Simulation summary

| Formula | Symmetry | System | Theory | Remark | Result |
|---|---|---|---|---|---|
| PdPtGe2S8 | C2/m | - | rev-vdW-DF2 | - | formation enthalpy -0.4 eV per atom |
| Bi5SbSe2Te7 | Cm | - | rVV10 | - | volume per atom 34 Å^3/atom |
| LiMnO4 (lithium permanganate) | Cmcm | - | HSE06 | - | theoretical largest energy gap near the Fermi level 2.840 eV; theoretical HOMO-LUMO gap 2.840 eV |
| Ag7Cu2 (100) surface | P-1 | thickness t = 9.3 Å | HSE06 | doubtful | work function Φ 4.0 eV |
| Ca6Sn2NF | Fm-3m | - | PET-MAD-S 1.6 (machine-learned potential) | - | volume per atom 23 Å^3/atom |
| Pd2Ni2AgIn5 | P3m1 | v_Ni (q = 0) defect (site 2 of 2), supercell size: 30 atoms | BEEF-vdW | - | D(E) averaged from about 0.4 eV below to about 0.4 eV above EF 0.464 states/eV per atom |
| Hf3ZrTiSe9Cl | - | sheet, closely spaced dopants | PBEsol | doubtful | work function Φ 5.0 eV |
| CoCu2Al8 (001) surface | C2/m | thickness t = 9.9 Å | r2SCAN | - | average nearest-neighbour interatomic distance 2.417 angstrom; film thickness (nucleus to nucleus) 8.921 angstrom; minimum distance between any two atoms 2.307 angstrom |
| FePd2Ni5 (100) surface | I4/mmm | thickness t = 3.6 Å | PBEsol+SOC | - | D(E) averaged from about 0.2 eV below to about 0.2 eV above EF 1.462 states/eV per atom; highest spin moment of any atom 2.981 μB; maximum absolute m_orb over all atomic sites 0.059 μB |
| Cs2TaI6 (111) surface | Fm-3m | thickness t = 6.6 Å | PBEsol | - | γ_surf 0.1 J m⁻² |
| CdHg3Te4 | P-4m2 | Al_Hg defect (site 2 of 2), site fraction 1/12 | PET-MAD-S 1.6+D3(BJ) (machine-learned potential) | - | substitutional energy -0.9 eV |
| Sr2Ta2O7 (strontium pyrotantalate) | Cmcm | H_O defect (site 4 of 5), site fraction 1/28 | HSE06 | - | substitutional energy 5.3 eV |